DFT results

Calculations on a neutral B interstitial in TiAg2Cu3Al4 (space group Cm) (30-atom cell, from the pure elements) with WC (remark: doubtful: it includes the strain energy of another functional's geometry) yield a defect formation energy of 1.01 eV. With LDA, we obtain for orthorhombic Ca2CdAsSb (space group Cmc21, #36) a V/N of 25.8 A^3/atom. With AM05, we obtain for a cobalt dopant on a platinum site in Cr3Si-type V3Pt (on 1 of 8 sublattice sites) (remark: doubtful: it includes the strain energy of another functional's geometry) a substitutional energy of 0.99 eV. With PBEsol, we obtain for a silver dopant on a palladium site (site 2 of 4) in tetragonal Pd9Au2Zn (space group P4/mmm, #123) (on 1 of 36 sublattice sites) a near-Fermi-level density of states (DOS, window half-width ≈ 0.4 eV) of 1.023 states/eV per atom. Calculations on a (010)-oriented monoclinic Ca3Ir2Ge4 surface (space group C2/m, #12) (film thickness 8.6 Å) with r²SCAN+SOC yield a work function Φ of 4.02 eV. With GW (G0W0@r²SCAN), we obtain for cubic Ba2TiSnO6 (space group Fm-3m, #225) a calculated largest eigenvalue gap in the neighborhood of the Fermi level of 4.884 eV and a calculated highest occupied to lowest unoccupied eigenvalue gap of 4.884 eV. Calculations on monoclinic ZrSnSSe3 (space group Pm, #6) with MS0 (remark: doubtful: it includes the strain energy of another functional's geometry) yield a ΔEf of -0.90 eV/atom. With SevenNet-l3i5 (machine-learned potential), we obtain for neutral interstitial hydrogen in tetragonal Ca4GeSe5 (space group I4, #79) (30-atom supercell, referenced to the pure elements) a defect formation energy of 0.54 eV. With AM05, we obtain for trigonal Pd3AgCu4In4 (space group P3m1, #156) a near-Fermi-level density of states (DOS, window half-width ≈ 0.4 eV) of 0.332 states/eV per atom. With PBEsol, we obtain for rhombohedral Cs3K2AgSb2 (space group R-3m, #166) an elastic stiffness coefficient c33 of 38.49 GPa, an elastic stiffness coefficient c44 of 5.12 GPa, a Poisson's ratio (Voigt–Reuss–Hill average) of 0.274, a longitudinal sound velocity vl (polycrystalline) of 2.477 km/s, a transverse elastic wave velocity in the polycrystal of 1.381 km/s and a Debye characteristic temperature from elastic data of 133.8 K. With HSE06+D3(BJ), we obtain for an ultrathin sheet of monoclinic InGaSe3 (space group C2/m, #12) (thickness of 2 layers) a valence band maximum below the vacuum level of 6.63 eV. With r²SCAN+D3(BJ)-ATM, we obtain for the neutral arsenic vacancy in triclinic Mo2AsS2 (space group P-1, #2) (30-atom supercell, referenced to the pure elements) (remark: doubtful: it includes the strain energy of another functional's geometry) a defect formation energy of 1.95 eV. With r2SCAN, we obtain for trigonal BaSr2Ca4 (space group P3m1, #156) a unit-cell edge length a of 4.102 Å, a c-axis lattice parameter of 23.83 Å, a calculated density of 2.261 g/cm3, a nearest-neighbor distance averaged over all atoms of 4.060 Å and a shortest interatomic distance of 3.956 Å. Calculations on an ultrathin sheet of monoclinic As2O3 (space group C2, #5) (thickness of 3 layers) with HSE06+D3 yield a nearest-neighbor distance averaged over all atoms of 1.774 Å, a z_max − z_min of the atomic positions of 10.92 Å and a mean interlayer d-spacing of 4.645 Å. Calculations on an ultrathin sheet of orthorhombic MoReS4 (space group Pmmn, #59) (number of layers: 1) with LDA yield a near-Fermi-level density of states (DOS, window half-width ≈ 0.2 eV) of 0.563 states/eV per atom. Calculations on a (110)-oriented orthorhombic AgHS surface (space group Ama2, #40) (film thickness 10.8 Å) with PBEsol yield a calculated smallest valence-to-conduction band gap at the same k-point of 1.463 eV. Calculations on a (110)-oriented orthorhombic RuSn4 surface (space group Ccce, #68) (film thickness 8.2 Å) with r2SCAN (remark: doubtful: the reference from which the result counts may be unsound) yield an E_surf of 0.81 J m⁻². Calculations on a neutral rhodium-on-cobalt antisite in tetragonal Rh2CoAl4 (space group P4/mmm, #123) (28-atom supercell) with AM05 yield a near-Fermi-level density of states (DOS, window half-width ≈ 0.4 eV) of 0.442 states/eV per atom. With OFR2, we obtain for the neutral zinc vacancy (4-fold site) in tetragonal Sr2Ag4Zn3In (space group P-4m2, #115) (30-atom supercell) a near-Fermi-level density of states (DOS, window half-width ≈ 0.4 eV) of 0.469 states/eV per atom. Calculations on the neutral silver vacancy in monoclinic Sr2Ag2ZrS5 (space group C2/m, #12) (30-atom supercell) with HSE06 yield a calculated largest eigenvalue gap in the neighborhood of the Fermi level of 1.130 eV and a calculated highest occupied to lowest unoccupied eigenvalue gap of 0.000 eV. Calculations on orthorhombic K2TlCl3 (space group Immm, #71) with rVV10+SOC (remark: doubtful) yield an effective mass of electrons of 0.74 m₀. Calculations on tetragonal ScTiSi (space group P4/nmm, #129) with PBEsol (remark: without LO-TO splitting) yield a highest-frequency Γ mode without LO–TO splitting of 328 cm^-1. With r2SCAN, we obtain for an aluminum dopant on a boron site in orthorhombic Ba4B2N4O (space group Cmce, #64) (on 1 of 8 sublattice sites) a substitutional energy of 3.50 eV. With r2SCAN, we obtain for Al3N2P (space group Cm) a unit-cell edge length a of 12.45 Å, a b of 3.341 Å and a c-axis lattice parameter of 7.974 Å.